{"compound": "SrFe2IrO6(O2)", "space_group": "P-1, triclinic", "method": "HSE06", "calculated smallest direct band-gap energy E_g,dir [eV]": 0.90}
{"compound": "SrAlPuO6", "space_group": "P-31c, trigonal", "method": "HSE06", "calculated smallest direct band-gap energy E_g,dir [eV]": 2.99}
{"compound": "EuLuSi4N7", "space_group": "P63mc, hexagonal", "method": "HSE06", "calculated smallest direct band-gap energy E_g,dir [eV]": 2.70}
{"compound": "ScInBr4", "space_group": "C2/m", "method": "HSE06", "calculated smallest direct band-gap energy E_g,dir [eV]": 2.36, "calculated fundamental gap including spin–orbit effects [eV]": 2.30}
{"compound": "Cs4HgP2S8", "space_group": "P-1, triclinic", "method": "r2SCAN+rVV10", "calculated smallest direct band-gap energy E_g,dir [eV]": 2.58, "calculated fundamental gap including spin–orbit effects [eV]": 2.54}
{"compound": "KMnO4", "space_group": "Pnma", "method": "r2SCAN", "calculated smallest direct band-gap energy E_g,dir [eV]": 2.28}
{"compound": "RbK2OI", "space_group": "P4/mmm", "method": "HSE06", "calculated smallest direct band-gap energy E_g,dir [eV]": 2.02, "calculated fundamental gap including spin–orbit effects [eV]": 2.02, "calculated minimum vertical band gap in the presence of SOC [eV]": 2.02}
{"compound": "α-Na2PtO3", "method": "HSE06", "calculated smallest direct band-gap energy E_g,dir [eV]": 3.32, "calculated fundamental gap including spin–orbit effects [eV]": 3.22, "calculated minimum vertical band gap in the presence of SOC [eV]": 3.34}
{"compound": "C4H9Br2NO2Pb2", "space_group": "P-1, triclinic", "method": "HSE06", "calculated smallest direct band-gap energy E_g,dir [eV]": 4.12, "calculated fundamental gap including spin–orbit effects [eV]": 3.61, "calculated minimum vertical band gap in the presence of SOC [eV]": 3.68}
{"compound": "monoclinic Sr2CdWO6", "method": "GW (G0W0@r2SCAN)", "calculated smallest direct band-gap energy E_g,dir [eV]": 5.26, "quasiparticle weight at the valence band maximum": 0.76, "QP renormalization factor Z_CBM": 0.80, "calculated fundamental gap including spin–orbit effects [eV]": 5.04, "calculated minimum vertical band gap in the presence of SOC [eV]": 5.12}
{"compound": "PaTiCl6", "space_group": "C2/m, monoclinic", "method": "HSE06", "calculated smallest direct band-gap energy E_g,dir [eV]": 2.34}
{"compound": "Zr6O11", "space_group": "Pmm2, orthorhombic", "method": "GW (G0W0@r2SCAN)", "calculated smallest direct band-gap energy E_g,dir [eV]": 1.81, "quasiparticle weight at the valence band maximum": 0.75, "QP renormalization factor Z_CBM": 0.75, "calculated fundamental gap including spin–orbit effects [eV]": 1.35, "calculated minimum vertical band gap in the presence of SOC [eV]": 1.79}